DFT results

An O atom (of a hydroxyl; neighbours Ga at 1.89 Å (which has 4 O), In at 2.16 Å (6 O); H at 1.010 Å; 1.01 Å from the defect) at interstitial H (charge -1; as a hydroxyl; nearest metals Ga at 2.3 Å, Zn at 2.6 Å, In at 2.8 Å, In at 2.8 Å and Zn at 2.9 Å) in low-density a-InGaZnO₄ (ρ = 5.53 g/cm³) was studied in r²SCAN (remark: such values missed their lab check; a learned potential made the glass; it may ionize in a larger cell; metals trap two of the electrons, and in HSE06 such forms are almost never as stable as charge +1; includes a lasting rearrangement of the glass), where its nuclear quadrupole coupling constant C_Q of ¹⁷O equals 6.06 MHz and its electric-field-gradient (EFG) asymmetry η equals 0.40.